{"formula": "Ca-substituted GaAs (F-43m, 3.12% Ca occupancy on the Ga site, 6.9×10²⁰ cm⁻³)", "case": "periodic array of neutral dopants, at the undoped r2SCAN lattice, no spin-orbit coupling", "xc": "r²SCAN", "remark": "not checked against measurements", "calculated band gap of the undoped host [eV]": 0.926}
{"formula": "amorphous InZnO_x (In/Zn = 1/2)", "case": "In atom (bonded to 5 O; 2.45 Å from the defect) at an O vacancy (charge +2; the missing O was bonded to 3 In and 1 Zn; nearest metals In at 2.2 Å, Zn at 2.2 Å, In at 2.5 Å, In at 2.5 Å and Zn at 3.2 Å)", "xc": "r²SCAN", "remark": "not checked against measurements; a learned potential made the glass; includes a lasting rearrangement of the glass; without the cell's charged background, about 0.2 eV higher per unit of positive charge; with the core hole its sign may differ", "initial-state In 1s binding-energy shift (relative to its element's mean in the defect-free film) [eV]": 0.40, "initial-state In 1s binding-energy shift (relative to the same atom without the defect) [eV]": 0.34}
{"formula": "the aqueous cleavage of the Ti-O bond of Ti(OH)3-OTi(OH)3 (a cluster model of TiO2) by HF2⁻", "case": "6 further explicit waters, etchant at 1 mol/L, a path on which the metal first binds the new group", "xc": "ωB97M-V/SMD//B3LYP-D4", "remark": "this method missed its lab check; a lower path may exist; the metal has fewer neighbors than in many solids, so may react far more easily than its film; the metal may hold too few waters; ωB97M-V's barriers on metals are below measured ones; forms with a further bridge, which can be much lower, were left out", "gas-phase electronic part of the Gibbs energy barrier at 25 °C [kJ/mol]": 129.4, "continuum solvation part of the Gibbs energy barrier at 25 °C [kJ/mol]": -99.1, "zero-point part of the Gibbs energy barrier at 25 °C [kJ/mol]": -0.1, "thermal enthalpy part of the Gibbs energy barrier at 25 °C [kJ/mol]": -2.9, "entropic (-TΔS) part of the Gibbs energy barrier at 25 °C [kJ/mol]": 5.9}
{"formula": "Al", "sg": "Fm-3m, #225", "case": "Cu_Al-O_i pair, 108-site supercell", "xc": "RPBE on rescaled r²SCAN geometries", "remark": "not checked against measurements; may not be converged with the k-mesh", "binding energy (of the most stable configuration found, positive if they attract) [eV]": 0.012}
{"formula": "initially clean Ge(100)-p(2×2) (asymmetric dimers) with 3.1 O/nm² added", "case": "recoil ejection of Ge from the surface, kick along the outward normal to the Ge atom, which has 1 Ge-Ge and 3 Ge-O bonds to the surface and is outermost, 1.28 nm² cell at 0 K, one trajectory after a recoil of 4.322 eV, the departing fragment being the kicked atoms with any ligands that hung on them, less any that have broken away", "xc": "r²SCAN molecular dynamics", "remark": "may be off, as the trajectory didn't conserve energy well", "magnetic moment within the departing fragment's atomic spheres (at 235.39 fs) [μB]": 0.00}
{"formula": "Nb_n cluster (n = 2) on silylated α-cristobalite SiO2(101) (OSiMe3 coverage 2.4 nm⁻², OH coverage 2.4 nm⁻²)", "case": "lowest form found, unreacted with the surface", "xc": "r²SCAN+rVV10", "remark": "this method missed its lab check; may include a change of the surface itself; an atom lies within the surface; rests on an intact structure that is metastable against reacting with the surface; the flat form isn't level", "energy per atom relative to the bulk metal [eV]": 4.23, "binding energy per atom against free atoms (positive if bound) [eV]": 2.53}
{"formula": "the reaction Ti(N(CH3)2)2Cl2* + H* → Ti(N(CH3)2)2Cl* + HCl* on Si/Ti-terminated C54-TiSi2(131) (axes a < b < c)", "xc": "harmonic transition-state theory on RPBE//rev-vdW-DF2", "remark": "a reactant or product has no intact minimum", "log10 of the forward rate constant in s⁻¹ (200 °C, per site at unit coverages)": 2.2, "log10 of the forward rate constant in s⁻¹ (300 °C, per site at unit coverages)": 4.4, "log10 of the forward rate constant in s⁻¹ (400 °C, per site at unit coverages)": 6.0}
{"formula": "a-In–Ga–Zn–O with cation ratio In:Ga:Zn = 1:3:6", "case": "O atom (bonded to 1 Ga and 2 Zn; 2.46 Å from the defect) at an O vacancy holding one H (charge +1; as H on metal; the missing O was bonded to 2 Ga and 2 Zn; nearest metals Zn at 1.8 Å, Ga at 1.9 Å, Ga at 2.4 Å, Zn at 2.4 Å and Ga at 3.5 Å)", "xc": "r²SCAN", "remark": "not checked against measurements; a learned potential made the glass; without the cell's charged background, about 0.2 eV higher per unit of positive charge; with the core hole its sign may differ", "initial-state O 1s binding-energy shift (relative to its element's mean in the defect-free film) [eV]": -0.03, "initial-state O 1s binding-energy shift (relative to the same atom without the defect) [eV]": 0.36}
{"formula": "bare Ta(110)", "case": "surface Ta atom (bonded to 10 Ta, and to N of the adsorbate; level with the adsorbate-free surface's top heavy atom; one of 2 alike) beside reacted NO (split into N (on Ta) and O (on Ta)), coverage 0.81 per nm²", "xc": "r²SCAN on r²SCAN+rVV10 geometries", "remark": "other products may be lower", "Bader charge of Ta (ground state) [e]": 0.27, "Bader charge of Ta (with the core hole, counting its charge) [e]": -0.41}
{"formula": "subsurface interstitial O in stepped Rh(211)", "case": "1.4 O atoms/nm², most stable site 2.15 to 4.3 Å deep", "xc": "rev-vdW-DF2", "vibrational frequency of O in the fixed host (lowest of three modes) [cm⁻¹]": 561, "vibrational frequency of O in the fixed host (middle of three modes) [cm⁻¹]": 583, "vibrational frequency of O in the fixed host (highest of three modes) [cm⁻¹]": 633}
{"formula": "gaseous BaH", "case": "name: barium monohydride", "xc": "binary-encounter-Bethe (BEB) theory on G0W0 levels//ωB97X-D3(BJ)", "remark": "not checked against measurements; too low, as an outer core shell is left out", "electron-impact ionization rate coefficient (Maxwellian electrons, kT = 2 eV) [m³/s]": 7.3e-15, "electron-impact ionization rate coefficient (Maxwellian electrons, kT = 3 eV) [m³/s]": 2.2e-14, "electron-impact ionization rate coefficient (Maxwellian electrons, kT = 5 eV) [m³/s]": 6e-14, "electron-impact ionization rate coefficient (Maxwellian electrons, kT = 10 eV) [m³/s]": 1.4e-13}
{"formula": "uncovered (110) face of molybdenum", "case": "band of the umbrella of CH3 bonded to In and Mo (one mode per cell) at the reacting site after the step InMe3 → InMe2* + Me*, 1.1 nm² cell", "xc": "PBEsol", "remark": "not checked against measurements; the product may have lower forms", "infrared intensity (per cell, field normal to the surface) [km/mol]": 0.2}
{"formula": "Ca-substituted InAs (F-43m, 1.56% Ca occupancy on the In site, 2.8×10²⁰ cm⁻³)", "case": "periodic array of neutral dopants, at the undoped r2SCAN+rVV10 lattice, no spin-orbit coupling", "xc": "r²SCAN", "remark": "not checked against measurements", "Fermi level below the valence band edge (undoped host with as many holes in rigid bands) [eV]": 0.115, "density of states at the Fermi level (undoped host with as many holes in rigid bands) [per eV per cm³]": 3.7e+21}
{"formula": "zinc-blende SiC", "case": "Zn replacing Si, net spin 1 μB at charge -1 and 0 μB at charge -2", "xc": "HSE06", "remark": "from an extrapolated curve; such barriers missed their lab check, and real ones can be far lower", "classical capture barrier from the configuration-coordinate curves (hole capture at charge -2) [eV]": 0.92}
{"formula": "dissociation of adsorbed Si3H8 into adsorbed SiH3SiHSiH3 and H on O-covered, Si-terminated tetragonal WSi2(112) (12.9 O nm⁻²)", "case": "1.24 nm² cell", "xc": "rev-vdW-DF2", "remark": "this method missed its lab check on clean surfaces' barriers; the surface itself rearranges; it may split as it lands; may include a further rebuilding of the surface", "activation barrier from the adsorbed reactant [eV]": 1.19}
{"formula": "dissociation of adsorbed SiBr3Cl into adsorbed SiBr3 and Cl on Mo/Si-terminated tetragonal MoSi2(110)", "xc": "r²SCAN+rVV10//rev-vdW-DF2", "remark": "the same calculation in rev-vdW-DF2 missed its lab check; the barrier may be too low, as DFT didn't follow the whole path", "activation barrier from the adsorbed reactant [eV]": 0.43, "energy of the transition state relative to the gas-phase reactant [eV]": -1.88}